compound  symmetry  case  functional  remark  result
Si  Fd-3m  in uniaxial strain normal to (110), lateral lattice held  GGA-PBEsol  -  true stress in tension at 1.2% strain 2.13 GPa; true stress in tension at 3% strain 5.09 GPa; true stress in tension at 6% strain 9.50 GPa; true stress in tension at 9% strain 13.1 GPa; true stress in tension at 12% strain 16.1 GPa; true stress in tension at 15% strain 18.4 GPa
amorphous InGaZnO4  -  O atom (neighbours Ga at 1.81 Å (which has 4 O), Zn at 1.96 Å (4 O), In at 2.00 Å (4 O); 2.56 Å from the defect) at an O vacancy (charge +2; the missing O was bonded to 2 In and 1 Zn; nearest metals In at 2.0 Å, In at 2.1 Å, Zn at 2.8 Å, Zn at 3.5 Å and Ga at 3.6 Å), broadening of 1 eV, energy axis shifted so the ZnO peak matches experiment  r2SCAN with half a core hole  such values missed their lab check; a learned potential made the glass; includes a lasting rearrangement of the glass  O K-edge absorption onset at a cross section of 0.25 Mb 531.01 eV; intensity-weighted mean energy of the O K-edge absorption (528–548 eV) 539.00 eV; photon energy of the 1st of 4 absorption maxima at the oxygen K edge 531.9 eV; E_peak (O K-edge XAS, 2nd of 4 peaks) 536.8 eV; E_peak (O K-edge absorption, peak 3 of 4) 539.4 eV; X-ray absorption peak energy Ep (O K edge, 4th of 4 peaks) 544.6 eV
gaseous MoO(NMe2)⁻  -  triplet, anion of: (dimethylamido)oxomolybdenum  B2GP-PLYP-D3(BJ)//ωB97X-D3(BJ)  spin-contaminated  electronic energy of the quintet relative to the triplet 0.31 eV
O-vacancy defect near the interface of an amorphous HfO2 film on amorphous SiO2  -  2.7 Å into a-HfO2 from interface 1, 3 Hf neighbors, EF = E_VBM(a-HfO2), O2 molecule reference  HISS  one site in one model; not converged with the cell's size; not checked against measurements  formation energy (q = +1) 1.96 eV
quartz (SiO2)  P3221  Sc dopant on a Si site, spin-polarized, total moment 1 μB at charge state 0 and 0 μB at charge state -1  r²SCAN  such barriers missed their lab check, and real ones can be far lower  ΔEb for h⁺ capture (Marcus), initial charge state -1 0.03 eV
Te-substituted 4H-SiC (P63mc, 2.78% of C atoms replaced, dopant density 1.3×10²¹ cm⁻³)  -  periodic array of neutral dopants, site beside 4 Si (hexagonal), at the undoped r2SCAN lattice, site symmetry m, no spin-orbit coupling  LAK on r2SCAN geometries  not checked against measurements; another form is close in energy, and other methods may prefer it; the valence band edge is ill-defined  shift on doping of the fourth-lowest level into which the valence band edge splits 0.562 eV; spectral weight of the fourth-lowest level into which the valence band edge splits 19 %
heterostructure of SiO2 on 4H-SiC with (1-100) substrate orientation  -  O atom (bonded to 1 H at 1.04 Å, 1 C at 1.53 Å and 1 Si at 1.79 Å; bonded to the added H; 0.3 Å into the amorphous SiO2 from the interface) at interstitial H (charge +1; 0.5 Å into the amorphous SiO2 from the interface) in a stack  PBEsol ΔSCF on HSE06 geometries  atoms' shifts narrowly missed their lab check; one small model of the interface  change in the same atom's O 1s binding energy on introducing the defect 2.78 eV; initial-state O 1s binding energy shift relative to the same atom in the defect-free structure 2.69 eV; final-state contribution to the O 1s core-level shift relative to the same atom without the defect 0.09 eV
freestanding Hf0.5Zr0.5O2 membrane with (010) faces and 6 cation layers, derived from the polar oIII polymorph (Pca2_1)  -  polar axis along c, alternating Hf and Zr planes, 2 HCl adsorbed per 27 Å² surface cell on each side  r2SCAN+rVV10  not checked against measurements  tensile (+) or compressive (−) surface stress along the cell's 5.06 Å axis -1.81 N/m; surface stress τ transverse to the 5.06 Å unit-cell edge (τ > 0 tensile) -2.15 N/m; surface shear stress magnitude along the 5.06 Å cell vector 0.13 N/m
pseudomorphic Ta on bare TiC(100)  -  3 monolayers  r2SCAN+rVV10  -  work function Φ 4.38 eV; nearest-neighbor distance from the first layer to substrate C 2.12 Å; average Bader charge of the first-layer atoms 0.32 e; size of the outermost atomic layer's Hirshfeld spin moment, per atom 0.00 μ_B; εd − EF (top layer) 0.77 eV
amorphous oxide of In and Ga in the atomic ratio 3:1  -  O atom (bonded to 4 In; 2.90 Å from the defect) at an O vacancy holding one H (charge +1; as H on metal; the missing O was bonded to 3 In; nearest metals In at 2.0 Å, In at 2.1 Å, In at 2.2 Å, In at 3.7 Å and In at 3.7 Å)  LAK on r2SCAN geometries  such values missed their lab check; a learned potential made the glass  electric quadrupole coupling constant C_Q of the O-17 nucleus 3.33 MHz
an isolated pair of neutral Ca and Zn atoms  -  lowest electronic state found, classical scattering by the repulsive part of the potential, Zn striking Ca at rest, by laboratory energy  scalar-relativistic r2SCAN  not checked against measurements  Sn at 263 eV 428 eV Å²; Sn at 789 eV 744 eV Å²; Sn at 2631 eV 1280 eV Å²; Sn at 7894 eV 1930 eV Å²
fcc Ir(111) / L10 TiAl(101) junction  -  bottom → top, 4:2 surface cells, ε_max = 2.5%, close-packed rows ∥  r²SCAN  this method missed its lab check; an idealized interface  work of adhesion between bottom Ir and top TiAl 5.51 J m-2